Calculated properties

Formula  Symmetry  Case  Method  Remark  Result
white tin (Sn)  -  (110) biaxial strain, ε$_∥$ = +2%, ε$_⊥$ = 0  LDA  -  DOS within ~0.2 eV of E$_F$ 0.517 states/eV per atom; average Fermi velocity 11.89 10⁵ m/s; direction-averaged Drude plasma frequency 8.911 eV; direction-averaged ρλ 8.625 10⁻¹⁶ Ω m²; strain energy per atom 8.974 meV/atom; average in-plane normal stress (+ tensile, − compressive) 2.529 GPa
TaPd$_2$Ni  P4/mmm, No. 123  biaxially strained by -2.4% in the (001) plane  WC  -  DOS within ~0.2 eV of E$_F$ 1.738 states/eV per atom; average Fermi velocity 1.733 10⁵ m/s; largest atomic spin magnetic moment 0.000 μ_B; spin polarization near the Fermi level 15.16 %
NaCl-type CdSe  -  biaxially strained by +2.4% in the (110) plane  vdW-DF-cx  -  DOS within ~0.2 eV of E$_F$ 0.236 states/eV per atom; average Fermi velocity 3.913 10⁵ m/s; strain energy per atom 8.477 meV/atom; average in-plane normal stress (+ tensile, − compressive) 2.478 GPa
In$_3$PSb$_2$  P3m1, No. 156  -  PBEsol  -  DOS within ~0.2 eV of E$_F$ 0.059 states/eV per atom; arithmetic mean of the Voigt and Reuss shear moduli 22.16 GPa; polycrystalline Young's modulus (Hill) 57.63 GPa; second-order elastic constant C$_{11}$ 80.47 GPa; second-order elastic constant C$_{12}$ 33.33 GPa; second-order elastic constant C$_{13}$ 28.69 GPa
Nb6WAl  Cmmm  -  PBEsol  -  DOS within ~0.2 eV of E$_F$ 0.771 states/eV per atom; arithmetic mean of the Voigt and Reuss shear moduli 65.93 GPa; polycrystalline Young's modulus (Hill) 177.2 GPa; Poisson's ratio (Hill) 0.344; longitudinal wave speed c$_L$ in a polycrystal 5.438 km/s; transverse sound velocity v$_t$ of the polycrystalline aggregate 2.651 km/s
HfZrInN  P-3m1, No. 164  -  rev-vdW-DF2  -  DOS within ~0.2 eV of E$_F$ 0.384 states/eV per atom
VSe  P6$_3$/mmc, No. 194  (0001) biaxial strain, ε$_∥$ = -2.4%, ε$_⊥$ = 0  r²SCAN  not the ground state  DOS within ~0.2 eV of E$_F$ 0.141 states/eV per atom; spin polarization near the Fermi level 30.63 %; largest atomic spin magnetic moment 2.676 μ_B; strain energy per atom 14.07 meV/atom; average in-plane normal stress (+ tensile, − compressive) -5.090 GPa
PbZn3S2Te2  R3m  -  vdW-DF-cx  -  DOS within ~0.2 eV of E$_F$ 0.213 states/eV per atom